Computed values

monoclinic InAl₂GaBP₅ [Cm] | GFN1-xTB (tight binding) (remark: doubtful: it includes the strain energy of another functional's geometry) | mixing energy relative to InGa₃BP₅ and InAl₃BP₅ in the R3m structure: -23.99 meV/atom